Calculated properties

TPSS run on YRhH6 (R-3m, #166) finished: formation enthalpy = -0.36 eV per atom
DFT (r2SCAN) run on Ti5CoZn4 (P4/mmm, #123) finished: formation enthalpy = -0.23 eV per atom
DFT (r2SCAN) run on Nb3PtO8 (Cm) finished: formation enthalpy = -2.29 eV per atom
RPA@r2SCAN run on TaHfW4 (C2/m, #12) finished: formation enthalpy = -0.01 eV per atom
DFT (r2SCAN) run on LiLa2AuO2S2 (P-4m2, #115) finished: formation enthalpy = -2.46 eV per atom
TM run on ReCr8 (I4/mmm, #139) (remark: doubtful: it includes the strain energy of another functional's geometry) finished: formation enthalpy = 0.04 eV per atom
rev-vdW-DF2 run on ordered SnSe0.25S0.75 (P-1, #2) finished: formation enthalpy = -0.56 eV per atom
DFT (r2SCAN) run on Ti5RuFe4 (P4/mmm, #123) finished: formation enthalpy = -0.35 eV per atom
MACE-MPA-0+D3(BJ) (machine-learned potential) run on LuAlTa2N4O2 (Fmm2, #42) finished: formation enthalpy = -1.57 eV per atom
DFT (r2SCAN) run on ZrFePt4 (F-43m, #216) finished: formation enthalpy = -0.47 eV per atom
PET-OMat-S (machine-learned potential) run on NbZr2TiN2 (Amm2, #38) finished: formation enthalpy = -1.20 eV per atom
hybrid DFT (HSE06) run on AuCu2InSn4 (P-3m1) finished: formation enthalpy = -0.01 eV per atom
vdW-DF3-opt2 run on PtAu4Mg4 (I4/mmm) (remark: doubtful: it includes the strain energy of another functional's geometry) finished: formation enthalpy = -0.54 eV per atom
MS1 run on ordered YSi0.5Ge0.5 (Amm2, #38) finished: formation enthalpy = -0.87 eV per atom
SevenNet-l3i5 (machine-learned potential) run on GaSb2Se (R3m, #160) finished: formation enthalpy = -0.15 eV per atom
hybrid DFT (HSE06) run on V4Co5Sb5 (I-4, #82) (remark: doubtful: it includes the strain energy of another functional's geometry) finished: formation enthalpy = -0.18 eV per atom